Simulation summary

beta-Si3N4, complex formed by substitutional C on the Si site and substitutional Mg on the Si site, charge state -1, C1 symmetry | r²SCAN (remark: further local modes may be missing) | d_min(C–N) at the defect 1.318 Å | total magnetic moment (spin contribution) 1 μ_B
amorphous SiO2 with 4.1 OH groups/nm², C atom (in a molecule with no bond to the surface; bonded to N and 3 C; one of 2 alike) of intact adsorbed SiH2(NHtBu)2, θ = 0.69 nm⁻² | r2SCAN+rVV10 (remark: one small patch, and a learned potential made the glass; the surface is metastable, as it has a lower form) | C–N bond length 1.48 Å | shortest C-C bond distance 1.52 Å | largest bond length d(C–C) 1.53 Å | perpendicular height above the outermost heavy atom of the adsorbate-free substrate 0.2 Å
gaseous bis(tert-butylimido)bis(dimethylamido)molybdenum (Mo(NtBu)2(NMe2)2), C atom (bonded to N and 3 C; one of 2 alike), isolated, in vacuum | r2SCAN+rVV10 | C–N bond length 1.44 Å | C–C bond length 1.53 Å
hydroxylated wurtzite ZnO(0001) (5.6 bridging OH/nm²), C atom (bonded to N and 2 C) of intact adsorbed aniline, θ = 0.92 nm⁻² | r2SCAN+rVV10 (remark: the slab has an unscreened polarization field; a bond of the surface opens) | C–N bond length 1.39 Å | C–C bond length 1.40 Å | perpendicular height above the outermost heavy atom of the adsorbate-free substrate 1.0 Å
Mo(110)-(2×1) with 0.5 ML of O in threefold hollow sites, C atom (bonded to N and 2 C; one of 2 alike) of intact adsorbed benzotriazole, θ = 0.89 nm⁻² | r2SCAN+rVV10 | C–N bond length 1.39 Å | shortest C-C bond distance 1.39 Å | largest bond length d(C–C) 1.41 Å | perpendicular height above the outermost heavy atom of the adsorbate-free substrate 1.9 Å
gaseous (tert-butylimido)tris(diethylamido)niobium (Nb(NtBu)(NEt2)3), C atom (bonded to N and 3 C), isolated, in vacuum | r2SCAN+rVV10 | C–N bond length 1.44 Å | C–C bond length 1.53 Å
bare Cu(111) surface, C atom (bonded to N, and to 3 Cu of the surface) of intact adsorbed CN, θ = 1.14 nm⁻² | r2SCAN+rVV10 | C–N bond length 1.18 Å | closest C–Cu contact distance to the surface 2.03 Å | d_max(C–Cu_surf) 2.10 Å | perpendicular height above the outermost heavy atom of the adsorbate-free substrate 1.5 Å
OH-terminated m-ZrO2(-111) (4.5 bridging OH nm⁻²), C atom (in C6H4N3; bonded to N and 2 C; one of 2 alike) of reacted benzotriazole (split into C6H4N3 (on Zr) and H (on O)), θ = 0.75 nm⁻² | r2SCAN+rVV10 (remark: other products may be lower) | C–N bond length 1.36 Å | shortest C-C bond distance 1.40 Å | largest bond length d(C–C) 1.41 Å | perpendicular height above the outermost heavy atom of the adsorbate-free substrate 2.4 Å
monoclinic Ga2O3, complex formed by substitutional C on the O site and substitutional N on the O site, C1-symmetric defect at the 3-fold O site, q = +3 | PBEsol at r2SCAN's lattice (remark: the structure may be metastable in r2SCAN) | length of the defect's C-N bond 1.296 Å
α-Al2O3 [R-3c], C on Al's site next to N on O's site, charge 0, C1 symmetry | RPBE at r2SCAN's lattice | length of the defect's C-N bond 1.298 Å
bare TiN(100), C atom (bonded to N and 2 C; 3.3 Å above the adsorbate-free surface's top heavy atom) of intact adsorbed benzotriazole, coverage 0.86 per nm² | r2SCAN+rVV10 | C–N bond length 1.36 Å | shortest C-C bond distance 1.39 Å | largest bond length d(C–C) 1.41 Å
HfZrO4 [Pc], complex formed by substitutional C on the O site and substitutional N on the O site, polar o-phase, alternating Hf/Zr (001) layers, q = +1, 4-coordinate O site, defect point group C1 | r²SCAN | length of the defect's C-N bond 1.313 Å | total magnetic moment (spin contribution) 0 μ_B
gaseous 4-methylamino-3-penten-2-one (Hacnac), C atom (bonded to N and 2 C), isolated, in vacuum | r2SCAN+rVV10 | C–N bond length 1.34 Å | shortest C-C bond distance 1.38 Å | largest bond length d(C–C) 1.49 Å
w-AlN, C at an interstitial site, defect charge -2, Cs point symmetry | HSE06 at r2SCAN's lattice | length of the defect's C-N bond 1.523 Å